Q: What does harmonic transition-state theory on rev-vdW-DF2 give for the reaction Ir(C2H4)(Cp)* → Ir(C2H4)* + (Cp)* on Ir(100) (remark: this method missed its lab check on barriers; an adsorbate's ring lies on the surface, and has nearly left its metal)?
A: The log10 of the forward rate constant in s⁻¹ at 200 °C is 5.8, the log10 of the forward rate constant in s⁻¹ at 300 °C is 7.0 and the log10 of the forward rate constant in s⁻¹ at 400 °C is 7.9.

Task: estimate the harmonic transition-state theory on rev-vdW-DF2 result for the bond scission of adsorbed CH3N(CH)CH2 that gives CH3NCH2* and CH* on the Al-terminated (10-11) surface of Ni2Al3 (remark: this method missed its lab check on barriers).
Answer: log10 of the forward rate constant in s⁻¹ at 200 °C 3.5, log10 of the forward rate constant in s⁻¹ at 300 °C 5.3, log10 of the forward rate constant in s⁻¹ at 400 °C 6.6 and log₁₀(k_−1/s⁻¹), reverse step, per site with θ = 1 for each reacting adsorbate, T = 300 °C -8.2

Q: What does harmonic transition-state theory on r2SCAN+rVV10//rev-vdW-DF2 give for the reaction Mo(NH3)Br3* → MoBr3* + NH3* on Mo/N-terminated β-Mo2N(001) (remark: the same calculation in rev-vdW-DF2 missed its lab check on barriers; may include the slab's own magnetism; the barrier may be far too high, as the path may not begin at the reactant's lowest pose; a reactant or product has no intact minimum; further bonds break past the saddle)?
A: The log10 of the forward rate constant in s⁻¹ at 200 °C is 9.8, the log10 of the forward rate constant in s⁻¹ at 300 °C is 10.3 and the log10 of the forward rate constant in s⁻¹ at 400 °C is 10.7.

Task: estimate the harmonic transition-state theory on optB88-vdW//rev-vdW-DF2 result for cyclo[C(O)CHCH2CHCHCHCHCH]* → cyclo[C(O)CCH2CHCHCHCHCH]* + H* on Rh(100) (remark: the same calculation in rev-vdW-DF2 missed its lab check on barriers).
Answer: log10 of the forward rate constant in s⁻¹ at 200 °C 3.0, log10 of the forward rate constant in s⁻¹ at 300 °C 4.8, log10 of the forward rate constant in s⁻¹ at 400 °C 6.1 and log₁₀(k_−1/s⁻¹), reverse step, per site with θ = 1 for each reacting adsorbate, T = 300 °C 8.3

Task: estimate the harmonic transition-state theory on r2SCAN+rVV10//rev-vdW-DF2 result for the dissociation of adsorbed SiHCl3 into adsorbed SiCl3 and H on the I-covered, Si-terminated NbSi2(10-12) surface (5.2 I nm⁻²) (1.53 nm² cell) (remark: the same calculation in rev-vdW-DF2 missed its lab check on clean surfaces' barriers; the surface itself rearranges; may be too fast, as any rise to the separated fragments isn't counted).
Answer: log10 of the forward rate constant in s⁻¹ at 200 °C 2.0, log10 of the forward rate constant in s⁻¹ at 300 °C 3.8 and log10 of the forward rate constant in s⁻¹ at 400 °C 5.0

Task: estimate the harmonic transition-state theory on r2SCAN+rVV10//rev-vdW-DF2 result for the reaction MoO2(acac)2* → MoO2(acac)* + acac* on Mo(110) precovered with 4.6 NH per nm² (1.75 nm² cell, acac: acetylacetonate) (remark: the same calculation in rev-vdW-DF2 missed its lab check on clean surfaces' barriers; only an estimate, as no saddle converged; may be too fast, as any rise to the separated fragments isn't counted).
Answer: log10 of the forward rate constant in s⁻¹ at 200 °C -3.8, log10 of the forward rate constant in s⁻¹ at 300 °C -0.7, log10 of the forward rate constant in s⁻¹ at 400 °C 1.5 and log₁₀ of the reaction probability per gas-surface collision at 300 °C, without blocking by the layer 0.0

Q: What does harmonic transition-state theory on rev-vdW-DF2 give for the reaction Al(MeCp)Cl* → Al(MeCp)* + Cl* on Al-terminated D023-ZrAl3(110) (remark: this method missed its lab check on barriers)?
A: The log10 of the forward rate constant in s⁻¹ at 200 °C is 11.4, the log10 of the forward rate constant in s⁻¹ at 300 °C is 11.7, the log10 of the forward rate constant in s⁻¹ at 400 °C is 11.9 and the log₁₀(k_−1/s⁻¹), reverse step, per site with θ = 1 for each reacting adsorbate, T = 300 °C is 11.3.

Task: estimate the harmonic transition-state theory on optB88-vdW//rev-vdW-DF2 result for the decomposition NO* ⟶ N* + O* over Hf/N-terminated HfN(100) (remark: the same calculation in rev-vdW-DF2 missed its lab check on barriers; the path may rise further; only an estimate, as no saddle converged).
Answer: log10 of the forward rate constant in s⁻¹ at 200 °C 10.2, log10 of the forward rate constant in s⁻¹ at 300 °C 10.6, log10 of the forward rate constant in s⁻¹ at 400 °C 10.9 and log₁₀(k_−1/s⁻¹), reverse step, per site with θ = 1 for each reacting adsorbate, T = 300 °C -2.2

Task: estimate the harmonic transition-state theory on rev-vdW-DF2 result for Co(CO)4* → Co(CO)3* + CO* on CH3-precovered (5.1 nm⁻²) Co/Si-terminated CoSi(100) (1.17 nm² cell) (remark: this method missed its lab check on clean surfaces' barriers; a pose with a barely broken bond is lower; an adsorbed state may be short-lived; it may split as it lands; the barrier may be too low, as DFT didn't follow the whole path; no saddle was found on the path; may be too fast, as any rise to the separated fragments isn't counted).
Answer: log10 of the forward rate constant in s⁻¹ at 200 °C 12.4, log10 of the forward rate constant in s⁻¹ at 300 °C 12.5 and log10 of the forward rate constant in s⁻¹ at 400 °C 12.6

Q: What does harmonic transition-state theory on rev-vdW-DF2 give for the reaction NiCl2* → NiCl* + Cl* on Ni-terminated δ-Ni2Si(100) (axes b < a < c) precovered with 5.7 I per nm² (1.05 nm² cell) (remark: this method missed its lab check on clean surfaces' barriers; it may split as it lands; the barrier may be too low, as DFT didn't follow the whole path)?
A: The log10 of the forward rate constant in s⁻¹ at 200 °C is 2.9, the log10 of the forward rate constant in s⁻¹ at 300 °C is 4.5 and the log10 of the forward rate constant in s⁻¹ at 400 °C is 5.7.

Q: What does harmonic transition-state theory on RPBE//rev-vdW-DF2 give for Ta(CH3O)5(NH)(ads) → Ta(CH3O)5(ads) + NH(ads) on ε-TaN(10-11) (N termination) (remark: a much lower path may exist)?
A: The log10 of the forward rate constant in s⁻¹ at 200 °C is -4.8, the log10 of the forward rate constant in s⁻¹ at 300 °C is -1.5, the log10 of the forward rate constant in s⁻¹ at 400 °C is 0.8 and the log₁₀(k_−1/s⁻¹), reverse step, per site with θ = 1 for each reacting adsorbate, T = 300 °C is -12.4.

Q: What does harmonic transition-state theory on rev-vdW-DF2 give for Al(dmap)Cl2(ads) → AlCl2(ads) + dmap(ads) on Al-terminated NiAl(100) (dmap: 1-dimethylamino-2-propoxide) (remark: this method missed its lab check on barriers; only an estimate, as no saddle converged; further bonds break past the saddle)?
A: The log10 of the forward rate constant in s⁻¹ at 200 °C is -0.4, the log10 of the forward rate constant in s⁻¹ at 300 °C is 2.1, the log10 of the forward rate constant in s⁻¹ at 400 °C is 4.0, the log₁₀(k_−1/s⁻¹), reverse step, per site with θ = 1 for each reacting adsorbate, T = 300 °C is 3.3 and the log10 of the reactive sticking probability at 300 °C is 0.0.

Q: What does harmonic transition-state theory on optB88-vdW//rev-vdW-DF2 give for the CH3CH(CH3)OH* → CH3C(CH3)OH* + H* step on an Ru(0001) slab with 3.1 Me-amd per nm² already adsorbed (1.59 nm² cell, Me-amd: N,N'-dimethylacetamidinate) (remark: the same calculation in rev-vdW-DF2 missed its lab check on clean surfaces' barriers; the barrier may be too high, as the path starts above the reactants' lowest state; may be too fast, as any rise to the separated fragments isn't counted)?
A: The log10 of the forward rate constant in s⁻¹ at 200 °C is -6.0, the log10 of the forward rate constant in s⁻¹ at 300 °C is -3.1, the log10 of the forward rate constant in s⁻¹ at 400 °C is -1.1 and the log₁₀ of the reaction probability per gas-surface collision at 300 °C, without blocking by the layer is -14.6.

Task: estimate the harmonic transition-state theory on rev-vdW-DF2 result for the Al(CH3)2Cl* + CuCl* → Al(CH3)2Cl2* + Cu* step on the (101) facet of θ-phase CuAl2 with Al/Cu termination (remark: this method missed its lab check on barriers; the surface itself rearranges; the path's real top is probably higher; only an estimate, as no saddle converged).
Answer: log10 of the forward reaction rate per site in s⁻¹ at unit coverages and 200 °C 7.3, log10 of the forward reaction rate per site in s⁻¹ at unit coverages and 300 °C 8.1, log10 of the forward reaction rate per site in s⁻¹ at unit coverages and 400 °C 8.7 and log₁₀(k_−1/s⁻¹), reverse step, per site with θ = 1 for each reacting adsorbate, T = 300 °C 10.0

Task: estimate the harmonic transition-state theory on r2SCAN+rVV10//rev-vdW-DF2 result for the reaction Ni(dmap)2* → Ni(CH3N(CH3)CHCH(CH3)O)(dmap)* + H* on Ni/Si-terminated NiSi(111) precovered with 1.3 dmap per nm² (1.54 nm² cell, dmap: 1-dimethylamino-2-propoxide) (remark: the same calculation in rev-vdW-DF2 missed its lab check on clean surfaces' barriers; may be too fast, as any rise to the separated fragments isn't counted; further bonds break past the saddle).
Answer: log10 of the forward rate constant in s⁻¹ at 200 °C -4.0, log10 of the forward rate constant in s⁻¹ at 300 °C -0.9, log10 of the forward rate constant in s⁻¹ at 400 °C 1.3 and log₁₀ of the reaction probability per gas-surface collision at 300 °C, without blocking by the layer 0.0

Task: estimate the harmonic transition-state theory on optB88-vdW//rev-vdW-DF2 result for the step Hf(CH3O)* + H* → Hf* + CH3OH* on Si-terminated HfSi(210) with axes ordered b < c < a (remark: the same calculation in rev-vdW-DF2 missed its lab check on barriers; the saddle is only one stage's, and another may be higher; the barrier may be too low, as DFT didn't follow the whole path; DFT didn't follow the whole path).
Answer: log10 of the forward reaction rate per site in s⁻¹ at unit coverages and 200 °C -12.8, log10 of the forward reaction rate per site in s⁻¹ at unit coverages and 300 °C -8.2, log10 of the forward reaction rate per site in s⁻¹ at unit coverages and 400 °C -4.9 and log₁₀(k_−1/s⁻¹), reverse step, per site with θ = 1 for each reacting adsorbate, T = 300 °C 6.7